DFT results

Ca3N4SrZn2 (Amm2) by DFT (PBEsol) (remark: doubtful) -> reciprocal of the direction-averaged inverse hole effective mass 0.762 m0
Ba3O9Sn2Zr (P4/mmm), H_O (site 1 of 4), 1 in 18 by DFT (PBEsol) -> substitution energy E_sub 4.05 eV
beta-Cu2O7P2, (110) surface, 5.2 Å film by DFT (PBE) -> theoretical band gap 0.31 eV
AsK2Mg2Sb (Imma) by SevenNet-l3i5 (machine-learned potential) -> V/N 30.5 Å³ per atom
O6PbS2Sr (Pm) by DFT (PBE) -> reciprocal of the direction-averaged inverse hole effective mass 1.576 m0, shear modulus (VRH average) 23.27 GPa, Hill Young's modulus EH 60.67 GPa, highest Gamma-point phonon wavenumber of the calculated cell 899.2 cm^-1, formation energy referenced to the P21/m phases of PbSO3 and SrSO3 0.398 meV per atom, ν_VRH 0.303
BrGeI, two-dimensional crystal by HSE06 hybrid DFT -> electron affinity 3.68 eV
Al4Ba (I4/mmm), Va_Al⁰ (4-fold site), 25-atom cell, Ba-rich by DFT (PBE) (remark: doubtful: it includes the strain energy of another functional's geometry) -> defect formation energy 0.82 eV
InGa3O6 (R3), neutral Ga vacancy (site 2 of 3), 40-atom cell, from the pure elements by DFT (PBEsol) -> defect formation energy 9.14 eV
ordered Hf0.75Zr0.25Se2 (P-3m1), Va_Se⁰ (site 2 of 4), 36-atom cell, from the pure elements by PET-OMat-S+D3(BJ) (machine-learned potential) -> defect formation energy 3.41 eV
sulvanite-type Cu3Se4Ta (P-43m) by r²SCAN+rVV10 (remark: doubtful: it includes the strain energy of another functional's geometry) -> E_f -0.57 eV per atom
Co3Cu2 (Immm), (001) surface, 6.3 Å film by r2SCAN meta-GGA (remark: doubtful: it includes the strain energy of another functional's geometry) -> surface energy σ 1.90 J/m^2
rocksalt HfN (Fm-3m), (001) surface, 11.3 Å film by DFT (PBEsol) -> workfunction 2.16 eV [experimental value: HfN (Fm-3m): work function = 3.7 eV]
AgAu2, (0001) surface slab, about 14 Å thick ({111} on the underlying cubic axes), with Ni for the outermost Au by DFT-LDA -> net spin moment 0.17 Bohr magnetons per atom
Ge6SSe6Sn2Te (Cm) by optB86b-vdW -> me* 0.29 m0
AgInTe2 (R3m), (11-20) surface, 8.8 Å film by PW91 (remark: doubtful: it includes the strain energy of another functional's geometry) -> surface energy σ 0.05 J/m^2
CdClHO (P63mc), Br_Cl, 1 in 8 by r2SCAN meta-GGA -> theoretical maximum bandgap in the neighbourhood of the Fermi energy 2.818 eV, theoretical occupied-unoccupied gap 2.818 eV
ordered Sn0.125Si0.375Ge0.5 (Pmm2) by DFT-LDA -> theoretical occupied-unoccupied gap 0.193 eV
Ca3GeO (Imma), Va_Ca⁰ (11-fold site), 30-atom cell by DFT-LDA -> theoretical occupied-unoccupied gap 0.000 eV
ordered Zr0.25Ti0.75O2 (Pm), Ta_Ti (site 3 of 3), 1 in 6 by r2SCAN meta-GGA (remark: doubtful) -> c lattice constant 9.124 Å
NRu2 (R-3m), (11-20) surface, 5.4 Å film by DFT (PBEsol) -> surface energy σ 1.31 J/m^2
chalcopyrite AgGaS2, (110) surface, 6.1 Å film by HSE06@PBE -> electron affinity 3.87 eV
AlO4Ta (P2/c), (001) surface, 4.9 Å film by HSE06@PBE -> ionization potential 8.02 eV
BiSb2ScSe2Te4, two-dimensional crystal by DFT (PBE) (remark: doubtful) -> electron affinity 4.57 eV
wurtzite GaN (P63mc), (10-10) surface, 5.5 Å film by DFT (PBEsol) -> surface energy σ 1.62 J/m^2